Calculated properties

According to hybrid DFT (HSE06), the P-Cl pair (P_{Si}–Cl_{C}) in 4H-SiC (No. 186) (4H polytype, charge +1, spin 1/2, on the hexagonal site of C and the hexagonal site of Si, about Cs symmetry, nucleus: Si with 3 C at 1.83 Å and 1 Cl at 2.46 Å, with the most spin) (remark: the isotropic part lacks core polarization) has a ²⁹Si isotropic hf coupling (A_xx + A_yy + A_zz)/3 of -99.2 MHz and an anisotropic HF interaction constant b for ²⁹Si (defined by A∥ = a + 2b) of -43.6 MHz. At the DD-PBE0 on HSE06 geometries level, Au on Si's site next to Te on Si's site in diamond cubic Si (Fd-3m) (charge +1, spin 1, about C3v symmetry, nucleus: Si with 4 Si at 2.35 to 2.36 Å, 7.71 Å from the atom with the most spin, mean of 6 alike) (remark: the ground state is unsure; the isotropic part lacks core polarization) shows a ²⁹Si isotropic hf coupling (A_xx + A_yy + A_zz)/3 of -3.28 MHz and an anisotropic HF interaction constant b for ²⁹Si (defined by A∥ = a + 2b) of -1.09 MHz.